DFT results

At the DFT (r2SCAN) level, a Cu dopant on an Au site (Cu_Au) in intermetallic PtAuGa2 in P-3m1, no. 164 (1-in-9 replacement) shows a DOS near EF (about ±0.4 eV) of 0.344 states/eV per atom.
At the TPSS level, CsSrCaO6I in R3, no. 146 shows a calculated VBM–CBM gap of 2.9 eV.
According to hybrid DFT (HSE06), a Si dopant on a P site (Si_P) in GaBP2 in P-4m2, no. 115 (1-in-16 replacement) has a calculated maximum bandgap in the neighbourhood of the Fermi energy of 0.462 eV and a calculated E_LUMO − E_HOMO of 0.000 eV.
According to r2SCAN+rVV10, Mn2SnS4 (manganese tin sulfide) in Cmmm, no. 65 has a maximum spin magnetic moment on a single atom of 4.424 μB.
At the hybrid DFT (HSE06) level, intermetallic Zr6VGa2(10-10) surface in P-62m, no. 189 (19.6 Å thick film) (remark: doubtful: it includes the strain energy of another functional's geometry) shows a surface energy γ of 1.8 J m⁻².
At the DFT-PBEsol level, an Al dopant on a Ti site (Al_Ti) in delta′-Ti2N (with 25% aluminum) shows a DOS near EF (about ±0.4 eV) of 0.509 states/eV per atom.
Experimentally, Bi2Se3 (R-3m) has a formation enthalpy of -145.5 kJ/mol (298.15 K). According to DFT-PBEsol, orthorhombic Bi2Se3 in Pnma has a formation enthalpy of -0.4 eV atom⁻¹.
According to BLYP, intermetallic Pt2In3 in P-3m1, no. 164 has a DOS near EF (about ±0.4 eV) of 0.275 states/eV per atom.
At the DFT (r2SCAN) level, a Pb dopant on an Al site (Pb_Al) in intermetallic La2PtAl3 in R-3m, no. 166 (1-in-12 replacement) shows a lattice parameter along the a axis of 5.720 angstrom, a length of lattice vector c of 13.72 angstrom, a ⟨dNN⟩ (dopant site, 6-fold coordination) of 3.011 angstrom and a change in average atomic volume of 2.472 %.
At the hybrid DFT (HSE06) level, the (10-10) facet of MnFeAs (manganese iron arsenide) in P-62m, no. 189 (21.4 Å thick film) shows a calculated VBM–CBM gap of 0.0 eV.
According to mBEEF, MnZn3Te4 in P-42m has a maximum spin magnetic moment on a single atom of 4.344 μB.
At the DFT-PBEsol level, a neutral vacant Ni site (Va_Ni) (14-fold site) in intermetallic Au2Ni3Sn2 in R-3m, no. 166 (calculated in a cell of 28 atoms) shows a DOS near EF (about ±0.4 eV) of 0.489 states/eV per atom.
At the MACE-MPA-0 (machine-learned potential) level, the (100) surface of Ru2CuO6 in P42/mnm (4.5 Å film) shows a surface energy γ of 0.8 J m⁻².
According to hybrid DFT (HSE06), Cs3RbLi4Si2O8 in P1, no. 1 (remark: doubtful: it includes the strain energy of another functional's geometry) has a mixing energy relative to Rb2Li2SiO4 and Cs2Li2SiO4 in the P-1 structure of 1.260 meV/atom.
At the rev-vdW-DF2 level, an isolated sheet of ZnRe2O8 (zinc rhenium oxide) in P-3m1, no. 164 (2L) shows a calculated direct band gap of 3.907 eV.
According to DFT (r2SCAN), Bi substituting for Se in Hf2N2Se in Immm (1 in 5) has a total magnetization of the cell of 1 μB and a maximum spin magnetic moment on a single atom of 0.359 μB.